Calculated properties

Compound	Symmetry	System	Theory	Remark	Result
Ba₂ZnO₃	C2/c	Au_Zn defect, 1 in 4	r2SCAN	-	substitution energy 3.75 eV
Sn₂PtS₆	C2/m	-	r2SCAN+D3(BJ)	-	mean electron effective mass 0.46 m_e
minium (lead tetroxide)	-	Nb_Pb defect (6-fold site), 1 in 12	MS1	doubtful: it includes the strain energy of another functional's geometry	substitution energy -6.22 eV
Mg₂Hf₃ZrIn₂	Fmmm	-	r2SCAN	-	density 8.786 g/cm³; mean distance to the nearest neighbour 3.091 Å; lattice constant a 8.739 Å; lattice constant b 8.749 Å; lattice constant c 8.948 Å; mean distance from Zr to its 12 nearest neighbours 3.116 Å
NiTaO4	I41md	-	PBEsol+DMFT	-	largest lasting moment of a d shell in the paramagnet 0.932 μB; largest instantaneous moment of a d shell 1.362 μB
Co₅NiGa₆	-	slab model of the (010) surface, about 12 Å thick ({110} on the underlying cubic axes), with Fe for the outermost Co	mBEEF	-	net magnetic moment 0.58 μB/atom
ZrGe₅N₈	I4̄	-	r2SCAN	-	volume 12.1 Å³/atom
Nb₅In	P4/mmm	-	PBEsol	-	lowest optical phonon at the zone centre (negative if imaginary) 88.54 cm⁻¹
Y2Pt2Sn	P4/mbm	(100) surface, 3.8 Å film	r2SCAN	-	mean distance to the nearest neighbour 2.736 Å; distance between the film's outermost nuclei 2.137 Å; shortest distance between two atoms 2.713 Å
PdAg₅	Cmmm	(100) surface plane, 8.1 Å film	r2SCAN+SOC	-	work function 4.36 eV
Ca₂IrPd₃Ga₄	C222	Sn_Ga defect (site 1 of 3), 1 in 12	vdW-DF2	-	density of states within about 0.4 eV of the Fermi level 0.447 states/eV per atom
Ba₅Ga₅Si	P6̄m2	Ge_Si defect, 1 in 4	HSE06	-	substitution energy -0.59 eV
AgZn₃InS₅	P1	Mg_Zn defect (site 1 of 6), 1 in 12	LDA	doubtful: it includes the strain energy of another functional's geometry	substitution energy -1.35 eV
Ca₂CoWO₆	Fm3̄m	-	PET-OMat-S (machine-learned potential)	-	Poisson's ratio (Hill average) 0.310; longitudinal speed of sound in a polycrystal 6.458 km/s; transverse speed of sound in a polycrystal 3.386 km/s; elastic Debye temperature 487.5 K
NiAu₅Cu₆	Cmmm	-	r2SCAN+rVV10	doubtful: it includes the strain energy of another functional's geometry	formation energy -0.03 eV/atom
EuPt₂Si₂	Fmmm	Si_Pt× defect, 30-atom cell	HSE06	-	density of states within about 0.4 eV of the Fermi level 0.376 states/eV per atom; net spin moment of the cell 0.001 μB; largest spin moment on one atom 6.888 μB
Ag₂CdSnSe₄	Pm	Al_Cd defect, 1 in 4	HSE06	doubtful: it includes the strain energy of another functional's geometry	substitution energy -1.31 eV
Co₆HfZr₂Si₆	I4/mmm	-	SevenNet-l3i5 (machine-learned potential)	-	shear modulus (Hill average) 61.49 GPa; Young's modulus (Hill average) 166.4 GPa; elastic constant C11 238.5 GPa; elastic constant C12 164.3 GPa; elastic constant C13 151.4 GPa; elastic constant C33 288.8 GPa
Sc₃Zr₂N₄	R3̄m	(101̄1) surface plane, 5.5 Å film	r2SCAN	-	mean distance to the nearest neighbour 2.077 Å; distance between the film's outermost nuclei 6.269 Å; shortest distance between two atoms 1.932 Å
CsF₂	I4/mmm	(001) surface plane, 17.8 Å film	r2SCAN	-	surface energy 0.14 J/m2
β1-Cu₃Al	Fm3̄m	Ti_Al defect, 1 in 8	HSE06	doubtful: it includes the strain energy of another functional's geometry	substitution energy 1.51 eV
Ca2Au3InAl4	P-4m2	neutral In-on-Au antisite (4-fold site), 30-atom cell, from the pure elements	r2SCAN	-	formation energy 0.74 eV
Nb₂CoNi₃	P6₃/mmc	-	SevenNet-l3i5 (machine-learned potential)	-	lowest optical phonon at the zone centre (negative if imaginary) 75.13 cm⁻¹
CrAl₃	P6₃/mmc	(0001) surface plane, 4.5 Å film	TM	-	net magnetic moment 0.76 μB/atom